Computed values

With optB88-vdW, we obtain for Al substituting for Zn (next to 4 Hf, 4 Y and 3 Zn) in Y2Hf3Zn2 (R3m) (1 in 8) (remark: doubtful: it includes the strain energy of another functional's geometry) a substitution energy of -0.1 eV.
Calculations on a Hf-for-Zr substitution in Zr2MoFe3 (R-3m, rhombohedral) (site fraction 1/12) with r2SCAN yield an a-axis length of 5.089 Å, a lattice constant c of 12.56 Å, a mean distance between the dopant and its 16 nearest neighbours of 3.017 Å and a relative variation of the volume per atom of -0.197 %.
With r²SCAN+rVV10, we obtain for SrMgSn(010) surface (Pnma, orthorhombic) (9.7 Å thick film) an EA of 3.0 eV.
With r2SCAN, we obtain for a neutral Mg vacancy (next to 4 S) in MgZn2S2Se (P3m1, trigonal) (48-atom supercell, elemental reference states) a formation energy E_f of 6.1 eV.
With N12, we obtain for a neutral Cu vacancy (site 2 of 3) in NiCu5Al6 (Cmmm, orthorhombic) (36 atoms/cell) a near-Fermi-level density of states (DOS, window half-width ≈ 0.4 eV) of 0.206 states/eV per atom.
With HSE06, we obtain for LaAg2Al3 (P6/mmm, hexagonal) a near-Fermi-level density of states (DOS, window half-width ≈ 0.4 eV) of 0.257 states/eV per atom.
Calculations on EuZnCuGa2 (I212121, orthorhombic) with HSE06 yield a near-Fermi-level density of states (DOS, window half-width ≈ 0.4 eV) of 0.391 states/eV per atom, a spin polarization around the Fermi energy of 4.81 % and a maximum local spin moment of 6.931 μB.
With AM05, we obtain for a neutral Li-on-Os antisite in double perovskite Ba2LiOsO6 (40 atoms/cell) a near-Fermi-level density of states (DOS, window half-width ≈ 0.4 eV) of 0.461 states/eV per atom.